Simulation summary

Calculations on the etch step HF(g) → F (on 1 Zr) + H (on 1 O) (HF splitting its H-F bond, starting over Zr and O) on adsorbate-free monoclinic ZrO2(001) (simulation box with 1.07 nm² in-plane area) with RPBE//r²SCAN+rVV10 (remark: not checked against measurements; the surface is metastable, as it has a lower form) yield a reaction energy from separated reactants to product of -2.25 eV.
Calculations on the reaction O-H* + Ta(NMe2)5 → O-Ta(NMe2)4* + HNMe2 (Ta(NMe2)5 = pentakis(dimethylamido)tantalum) on a-HfO2 slab with 6.7 surface OH per nm² (1.19 nm² of surface per supercell) with r²SCAN+rVV10 (remark: not checked against measurements; one patch of a glass that a learned potential made) yield a reaction energy to the adsorbed products, relative to the separated reactants of -1.61 eV, a reaction energy to the fully separated products, referenced to the separated reactants of -0.77 eV, an overall reaction energy, separated reactants to separated products (annealed surface) of -1.54 eV and an energy of desorption of the volatile product of 0.84 eV.
With optB88-vdW//rev-vdW-DF2, we obtain for cyclo[C(C)CHCHCHCH](ads) + O(ads) → cyclo[C(C)CCHCHCH](ads) + OH(ads) on Ir(111) (remark: not checked against measurements) a ΔE of reaction with adsorbates at infinite separation of 0.53 eV.
With RPBE//rev-vdW-DF2, we obtain for PO* → O* + P* on Al-terminated Al3Ta(110) (remark: not checked against measurements) a ΔE of reaction with adsorbates at infinite separation of -1.33 eV.
Calculations on the step from cyclo[C(C(CH)(CH3))CHCHC(CH2)CHCH]* and O* (initial state) to cyclo[C(C(C)(CH3))CHCHC(CH2)CHCH]* and OH* (final state) on the Ru(10-11) facet with optB88-vdW//rev-vdW-DF2 (remark: not checked against measurements) yield a ΔE of reaction with adsorbates at infinite separation of 0.30 eV.
Calculations on the reaction O-H* + Ru(EtCp)2 → O-Ru(EtCp)* + EtCpH (Ru(EtCp)2 = bis(ethylcyclopentadienyl)ruthenium) at a full inhibitor layer of CF3COOH (bound by CF3COOH + OH* → C2O2F3* + H2O; 3.4 per nm²), less one molecule per cell, on a-SiO2 slab with 4.1 surface OH per nm² (1.45 nm² of surface per supercell) with HSE06-D3(BJ)//r²SCAN+rVV10 (remark: not checked against measurements; one patch of a glass that a learned potential made; the separated products may be too high; the slab has a lower form) yield a reaction energy to the fully separated products, referenced to the separated reactants of 2.10 eV.
Calculations on the reaction Si-C + NH3 → Si-NH2 + H-C of one molecule with one Si-C bond in Si42C10O64 model of amorphous silicon oxycarbide containing 9 at.% carbon and no hydrogen (lowest obtained in a survey of bonds of the same type) with PBE0-D3(BJ) on r²SCAN+rVV10 geometries (remark: the same calculation in r2SCAN+rVV10 missed its lab check on reaction energies; the glass is a bond-switching model) yield a ΔE_rxn (vs. free molecule + empty glass, negative = favourable) of -2.03 eV.
Calculations on the reaction [C2H6N]* + Ru(PhEt)(Et-chd) → [C2H6N]Ru(PhEt)* + Et-chd (Ru(PhEt)(Et-chd) = (1-ethyl-1,4-cyclohexadiene)(ethylbenzene)ruthenium) at a full inhibitor layer of bis(dimethylamino)dimethylsilane (bound by SiMe2(NMe2)2 → SiC4H12N* + C2H6N*; 1.1 per nm²) on bare TiN(100) (1.78 nm² cell) with optB88-vdW//r²SCAN+rVV10 (remark: not checked against measurements; a spectator ligand has slipped on or left its metal) yield a reaction energy to the fully separated products, referenced to the separated reactants of 0.21 eV.
With RPBE//rev-vdW-DF2, we obtain for the reaction RhO(Cp)* → RhO* + (Cp)* on Rh(111) (remark: this method puts whole depositions too far uphill) a ΔE of reaction with adsorbates at infinite separation of 0.62 eV.
Calculations on the reaction CH3CH* → CH3C* + H* on Si-terminated IrSi(011) (axes b < a < c) with RPBE//rev-vdW-DF2 (remark: not checked against measurements) yield a ΔE of reaction with adsorbates at infinite separation of 0.50 eV.
Calculations on CCN* -> C2* + N* on γ-TiAl(110) with Al termination with rev-vdW-DF2 (remark: not checked against measurements) yield a ΔE of reaction with adsorbates at infinite separation of -0.80 eV.
Calculations on the elementary step MoO2I2* + * → MoOI2* + O* on Mo(321) with RPBE//rev-vdW-DF2 (remark: this method puts whole depositions too far uphill; a bond is so stretched that an adsorbate may be little more than its pieces) yield a ΔE of reaction with adsorbates at infinite separation of -0.84 eV.
With r²SCAN+rVV10, we obtain for the etch step *WO2Cl + *Cl → WO2Cl2(g) (the W is an adatom, and takes Cl from the terrace) on W(110) at a terrace loading of 5.3 Cl/nm² (periodic surface cell, 1.13 nm² in area) (remark: not checked against measurements) a ΔE_rxn (to separated products) of 4.55 eV, an energy change of the surface reaction up to the adsorbed products, without desorption of 1.01 eV, an E_des(product) of 3.54 eV, an E_rxn to the adsorbed product (lowest-energy configuration found) of -0.19 eV and a ΔE_des of the volatile product from its most stable adsorbed configuration located of 4.73 eV.
Calculations on the elementary step CH3NCH2* → CH3NCH* + H* at the Al/Sc-terminated (111) surface of Al3Sc with r²SCAN+rVV10//rev-vdW-DF2 (remark: not checked against measurements) yield a ΔE of reaction with adsorbates at infinite separation of 0.10 eV.
With rev-vdW-DF2, we obtain for I loss from SiIN(C(CH3)(NCH3))(CH3)* to give SiN(C(CH3)(NCH3))(CH3)* + I* on the Ni-terminated (100) facet of δ-Ni2Si (axis order b < a < c) (remark: not checked against measurements; an adsorbate has partly split; the surface itself rearranges) a ΔE of reaction with adsorbates at infinite separation of -0.56 eV.
With optB88-vdW//rev-vdW-DF2, we obtain for the reaction Al(N(CH3)2)2(Cp)* → Al(N(CH3)2)2* + (Cp)* on Al-terminated Al3Ti(110) (remark: this method puts whole depositions too far uphill) a ΔE of reaction with adsorbates at infinite separation of -0.20 eV.
Calculations on the reaction Ru(tmm)(CO)3 → Ru(tmm)(CO)2* + CO (Ru(tmm)(CO)3 = tricarbonyl(trimethylenemethane)ruthenium) at a full inhibitor layer of 3-hexyne (bound by hexyne + H* → C6H11*; 2.7 per nm²), less one molecule per cell, on amorphous TiO2 with 4.1 OH per nm² (1.46 nm² cell) with HSE06-D3(BJ)//r²SCAN+rVV10 (remark: not checked against measurements; one patch of a glass that a learned potential made) yield a reaction energy to the adsorbed products, relative to the separated reactants of 0.61 eV.
With r²SCAN+rVV10, we obtain for the reaction Al-O + H2 → Al-H + H-O of one molecule with one Al-O bond in amorphous Al2O3 network (at a typical 1.79 Å bond making Al–O–Al angles of 121° and 129°, target Al bonded to 5 O, leaving O to 3 Al) (remark: this method missed its lab check on reaction energies; a learned potential made the glass; other bonds change too; the search is unsure in glasses with a metal; the attacked bond doesn't fully break) a ΔE_rxn (vs. free molecule + empty glass, negative = favourable) of 1.97 eV.
Calculations on the reaction [C2H5S]* + HfCp(NMe2)3 → NMe2* + [C2H5S]Hf(C5H5)(NMe2)2 (HfCp(NMe2)3 = (cyclopentadienyl)tris(dimethylamido)hafnium) at a full inhibitor layer of ethanethiol (bound by EtSH → C2H5S* + ½ H2; 6.1 per nm²) on clean (111) surface of copper (1.48 nm² of surface per supercell) with rev-vdW-DF2//r²SCAN+rVV10 (remark: not checked against measurements; a surface atom is drawn up, over an unknown barrier; the separated products may be too high) yield a reaction energy to the fully separated products, referenced to the separated reactants of 1.94 eV.
Calculations on the etch step Cl(g) → Cl (on the site's own Si), with none of the surface's bonds parted (the first reaction of Cl• near the Si-Si back bond of (*Si)3SiCl) on Si(111), with one H on each top Si atom (1.15 nm² cell) with RPBE//r²SCAN+rVV10 (remark: not checked against measurements; its electronic state is in doubt; without the halogen atom's spin-orbit coupling) yield a reaction energy from the separated reactants to the product of -0.85 eV.
Calculations on the reaction AcOH → C2H3O2* + H* (AcOH = acetic acid) on AlN(0001) with every outermost Al atom capped, 75% by NH2 and 25% by NH3 (1.00 nm² of surface per supercell) with HSE06-D3(BJ)//r²SCAN+rVV10 (remark: not checked against measurements; the polar slab has an unscreened field) yield a reaction energy to the adsorbed products, relative to the separated reactants of -0.82 eV.
Calculations on the SiCl2N(CH3)2* → N(CH3)2* + SiCl2* step on Si-terminated RhSi(011), MnP prototype, with b < a < c with optB88-vdW//rev-vdW-DF2 (remark: not checked against measurements) yield a ΔE of reaction with adsorbates at infinite separation of 0.23 eV.
Calculations on the reaction CHOH* → COH* + H* on Si/Ti-terminated Ti5Si3(0001) with RPBE//rev-vdW-DF2 (remark: not checked against measurements; its magnetic state may differ from rev-vdW-DF2's; the program warned about an electronic state) yield a ΔE of reaction with adsorbates at infinite separation of -0.70 eV.
Calculations on the reaction N-H* + Ru(tmm)(CO)3 → N-Ru(CO)3(tmm·H)* (Ru(tmm)(CO)3 = tricarbonyl(trimethylenemethane)ruthenium) at a full inhibitor layer of benzotriazole (bound by benzotriazole + NH2* → C6H4N3* + NH3; 3.4 per nm²), less one molecule per cell, on amorphous Si3N4 with 4.3 NH2 and 4.3 NH per nm² (1.16 nm² cell) with ωB97M-V//r²SCAN+rVV10 (remark: not checked against measurements; its edge-sharing tetrahedra may be unusually reactive; one patch of a glass that a learned potential made; the slab has a lower form) yield a reaction energy to the adsorbed products, relative to the separated reactants of 0.22 eV.